Relaxed structures from a DFT study of Be on Si's site next to interstitial O in SiC (P63mc); 4H polytype, on the quasi-cubic site of Si

They can include metastable forms, forms that only their symmetry keeps from distorting, and reference structures, such as a clean host or a free molecule. Many lattices were held, and may come from another functional. Learned potentials proposed many of the starting structures, and made any amorphous part.

A supercell with the defect (1 Be, 80 C, 1 O and 79 Si atoms, charge -1, net moment 1 μB), relaxed in HSE06:
161
Lattice="-6.1558 10.6622 0 7.6948 -2.6655 -10.0772 -12.3116 -5.3311 0" pbc="T T T"
Si 1.538 -2.667 -10.076
Si 0 0 -10.075
Si 1.587 2.664 -10.07
Si 0.024 5.344 -10.067
Si -1.375 2.636 -9.969
Si -3.02 5.486 -9.97
C -6.153 -5.324 -8.195
C -3.071 -5.328 -8.195
C -7.689 -2.662 -8.191
C -4.609 -2.658 -8.194
C -1.533 -2.661 -8.187
C 1.542 -2.662 -8.184
C 4.622 -2.656 -8.189
C -9.229 0.001 -8.188
C -6.153 0.003 -8.196
C -3.074 0.009 -8.191
C 0.004 0.004 -8.182
C 3.073 0.004 -8.196
C -10.769 2.666 -8.191
C -7.692 2.666 -8.195
C -4.592 2.68 -8.228
C 1.557 2.664 -8.176
C -6.148 5.33 -8.193
C 0.011 5.337 -8.178
C -1.483 2.659 -8.11
C -3.058 5.381 -8.113
Si -4.61 -6.219 -7.574
Si -3.073 -3.551 -7.568
Si 0.001 -3.562 -7.563
Si -6.149 -3.544 -7.572
Si -7.684 -0.88 -7.563
Si -4.615 -0.876 -7.57
Si -1.545 -0.882 -7.561
Si 1.535 -0.889 -7.558
Si 4.61 -0.885 -7.579
Si -9.222 1.78 -7.563
Si -6.116 1.8 -7.595
Si -3.095 1.797 -7.582
Si 3.091 1.779 -7.554
Si -7.685 4.437 -7.571
Si -4.61 4.417 -7.583
Si 1.55 4.444 -7.551
Si 0.004 7.116 -7.555
Si 0.03 1.768 -7.514
Si -1.523 4.452 -7.529
Si -3.075 7.136 -7.52
C -7.729 -6.235 -5.706
C -9.231 -3.557 -5.66
C -6.16 -3.555 -5.682
C -3.081 -3.555 -5.669
C -10.773 -0.89 -5.656
C -7.697 -0.889 -5.665
C -4.62 -0.887 -5.667
C -1.544 -0.89 -5.66
C 1.526 -0.892 -5.665
C -12.316 1.779 -5.66
C -9.237 1.776 -5.665
C -6.157 1.776 -5.672
C -3.074 1.777 -5.663
C -10.779 4.44 -5.683
C -7.697 4.44 -5.668
C -4.619 4.444 -5.665
C -6.162 7.106 -5.662
C 0.014 1.769 -5.631
C -1.536 4.445 -5.642
C -3.087 7.117 -5.641
Si -6.2 -5.354 -5.115
Si -4.621 -2.661 -5.061
Si -4.617 2.666 -5.051
Si -9.235 5.326 -5.061
Si -10.764 -2.666 -5.025
Si -7.692 -2.665 -5.039
Si -1.542 -2.666 -5.039
Si -12.309 0.004 -5.029
Si -9.232 0.001 -5.038
Si -6.159 0.005 -5.045
Si -3.081 0.005 -5.043
Si -0.004 -0.006 -5.029
Si 3.065 -0.006 -5.045
Si -10.773 2.667 -5.04
Si -7.693 2.662 -5.046
Si -1.539 2.662 -5.036
Si -6.154 5.328 -5.044
Si -3.087 5.331 -5.038
Si -4.627 7.998 -5.031
Si -1.549 7.997 -5.037
C -12.406 5.277 -3.281
C -9.26 -5.344 -3.166
C -7.696 -2.671 -3.153
C -4.628 -2.688 -3.153
C -13.871 2.652 -3.16
C -10.777 2.668 -3.153
C -4.621 2.662 -3.152
C -9.259 5.333 -3.152
C -10.77 -2.667 -3.141
C -12.311 0.002 -3.144
C -9.234 -0.001 -3.148
C -6.158 -0.008 -3.148
C -3.087 -0.009 -3.149
C -0.012 -0.007 -3.143
C -7.702 2.668 -3.148
C -1.54 2.664 -3.146
C -6.169 5.328 -3.149
C -3.087 5.324 -3.149
C -7.703 7.992 -3.141
C -4.632 7.991 -3.145
Si -10.887 6.154 -2.757
Si -7.726 -4.46 -2.512
Si -10.78 -4.449 -2.515
Si -12.309 -1.775 -2.517
Si -9.227 -1.779 -2.511
Si -6.16 -1.791 -2.512
Si -3.083 -1.786 -2.508
Si -13.858 0.885 -2.517
Si -10.771 0.895 -2.512
Si -7.696 0.888 -2.52
Si -4.621 0.886 -2.521
Si -1.545 0.887 -2.518
Si -15.399 3.548 -2.519
Si -12.34 3.536 -2.508
Si -9.247 3.558 -2.512
Si -6.159 3.552 -2.522
Si -3.082 3.55 -2.521
Si -7.705 6.219 -2.506
Si -4.622 6.215 -2.518
Si -6.161 8.882 -2.511
O -11.34 5.893 -1.167
C -12.345 3.495 -0.654
C -13.921 6.218 -0.656
C -10.794 -4.443 -0.624
C -12.3 -1.766 -0.624
C -9.218 -1.77 -0.62
C -6.137 -1.787 -0.612
C -13.855 0.87 -0.625
C -10.756 0.899 -0.621
C -7.69 0.891 -0.622
C -4.617 0.89 -0.623
C -1.53 0.912 -0.624
C -15.396 3.549 -0.627
C -3.079 3.549 -0.625
C -9.231 3.575 -0.612
C -6.153 3.556 -0.623
C -7.614 6.229 -0.608
C -4.591 6.219 -0.623
C -9.185 8.947 -0.612
C -6.146 8.891 -0.618
C -10.42 6.422 -0.322
Si -13.84 -2.651 -0.007
Si -10.761 -2.665 -0.01
Si -7.688 -2.722 -0.013
Si -15.377 -0.006 -0.005
Si -12.301 0.013 -0.01
Si -9.233 0 -0.002
Si -3.058 0.039 0
Si -0.001 0.007 -0.003
Si -16.917 2.667 -0.003
Si -13.84 2.661 -0.019
Si -10.815 2.699 -0.012
Si -4.619 2.665 -0.006
Be -12.545 5.197 -0.049
Si -15.389 5.339 -0.019
